Compound	Space group	System	Method	Remark	Formation enthalpy [eV]
YCuO3	Pnma	neutral O interstitial, 40-atom cell, from the pure elements	SOGGA	doubtful: it includes the strain energy of another functional's geometry	1.32
tetragonal Ga6HfMo	No. 123	Ga_Mo^{0}, 32-atom supercell, elemental reference states	DFT-PBEsol	-	1.19
orthorhombic BiSbSe3	No. 31	v_Se^{0} (site 3 of 6), 40-atom supercell, elemental reference states	TPSS	doubtful: it includes the strain energy of another functional's geometry	1.52
triclinic Al11LaRh	No. 2	Rh_i^{0}, 26-atom supercell, elemental reference states	DFT-r2SCAN	-	-0.61
Sr2YRh4Sb3	P-4m2	neutral Sb vacancy (5-fold site), 30-atom cell, from the pure elements	PET-OMat-S (machine-learned potential)	-	3.27
tetragonal Al6CoNi2Ru3	No. 139	Al_Ru^{0} (site 2 of 2), 24-atom supercell, elemental reference states	LAK	doubtful: it includes the strain energy of another functional's geometry	2.29
Hf4Nb2Al3C3	C2/c	neutral C vacancy (site 2 of 2), 24-atom cell, from the pure elements	DFT-r2SCAN	-	3.48
orthorhombic ordered Sn0.25Si0.25Ge0.5	No. 25	Sn_Si^{0} (site 3 of 3), 32-atom supercell, elemental reference states	optPBE-vdW	doubtful: it includes the strain energy of another functional's geometry	0.12
hexagonal CaPt2	No. 194	B_i^{0}, 36-atom supercell, Pt-rich conditions	DFT-HSE06	doubtful: it includes the strain energy of another functional's geometry	0.90
trigonal AsO6PbPt	No. 149	As_i^{0}, 27-atom supercell, elemental reference states	DFT-PBEsol	doubtful	0.13
monoclinic Ag3Al5	No. 10	Ag_Al^{0} (next to 3 Ag and 9 Al), 32-atom supercell, Ag-rich conditions	SevenNet-l3i5 (machine-learned potential)	-	-0.19
tetragonal ordered In0.2Al0.8P0.4As0.6	No. 119	Al_As^{0} (next to 2 Al and 2 In), 30-atom supercell, elemental reference states	SCAN+rVV10	doubtful: it includes the strain energy of another functional's geometry	3.17
rhombohedral CSY2	No. 166	v_S^{0}, 28-atom supercell, elemental reference states	DFT-HSE06	doubtful: it includes the strain energy of another functional's geometry	4.80
tetragonal Sb3Ti2Zn	No. 115	v_Sb^{0} (5-fold site), 24-atom supercell, elemental reference states	DFT-r2SCAN	-	2.36
K2AgVCl6	P-3m1	neutral Ag-on-K antisite, 30-atom cell, from the pure elements	DFT (LDA)	doubtful: it includes the strain energy of another functional's geometry	3.87
tetragonal CuIr2Zn5	No. 139	Cu_Zn^{0} (next to 4 Ir and 8 Zn), 32-atom supercell, elemental reference states	vdW-DF-C09	doubtful: it includes the strain energy of another functional's geometry	0.06
GeSeTe	C2	neutral Te-on-Se antisite, 36-atom cell, from the pure elements	DFT-PBEsol	-	0.43
orthorhombic Si8Ti5W3	No. 25	v_Ti^{0} (site 3 of 3), 32-atom supercell, elemental reference states	DFT-HSE06	doubtful: it includes the strain energy of another functional's geometry	2.83
tetragonal CuNi6Ru	No. 123	Ni_Ru^{0}, 32-atom supercell, elemental reference states	DFT-r2SCAN	doubtful: it includes the strain energy of another functional's geometry	-0.44
monoclinic CMo6N3Ti2	No. 5	v_Mo^{0} (next to 3 N), 36-atom supercell, elemental reference states	r²SCAN+SOC	doubtful: it includes the strain energy of another functional's geometry	2.57
trigonal FeK3O9Ta2	No. 164	v_K^{0} (site 1 of 2), 30-atom supercell, elemental reference states	DFT-HSE06	doubtful: it includes the strain energy of another functional's geometry	4.96
PtAl4Si	P4/mmm	neutral Si vacancy, 24-atom cell, from the pure elements	DFT (LDA)	doubtful: it includes the strain energy of another functional's geometry	1.06
rhombohedral ordered In0.625Ga0.375P0.5As0.5	No. 160	v_P^{0} (site 1 of 4), 48-atom supercell, elemental reference states	DFT (LDA)	doubtful: it includes the strain energy of another functional's geometry	2.72
FeCoSn4	I422	neutral Sn-on-Fe antisite, 24-atom cell, from the pure elements	DFT-HSE06	doubtful: it includes the strain energy of another functional's geometry	2.75
triclinic KSb2Se4	No. 2	v_Sb^{0} (3-fold site), 28-atom supercell, elemental reference states	DFT-PBEsol	-	1.99
tetragonal Ir2Si2Sr	No. 139	v_Si^{0}, 45-atom supercell, elemental reference states	PET-OMat-S (machine-learned potential)	-	2.94
tetragonal Ba2CdF2Se2	No. 115	Ba_i^{0}, 28-atom supercell, elemental reference states	r²SCAN+D3(BJ)	-	0.17
monoclinic Cu9In2Mg	No. 12	B_i^{0}, 36-atom supercell, elemental reference states	PET-OMat-S (machine-learned potential)	-	1.38
hexagonal S8TaV2W	No. 187	S_V^{0}, 36-atom supercell, elemental reference states	rVV10	-	4.66
trigonal HfSe2SnTe2	No. 164	Sn_Hf^{0}, 24-atom supercell, elemental reference states	rVV10	-	2.58
trigonal MgSnYb	No. 157	v_Sn^{0} (next to 3 Mg and 6 Yb), 27-atom supercell, elemental reference states	MS-PBEl	doubtful: it includes the strain energy of another functional's geometry	2.86
Mg3RuRh2Sn3	P-62m	neutral Mg interstitial, 27-atom cell, from the pure elements	MACE-MPA-0 (machine-learned potential)	-	1.65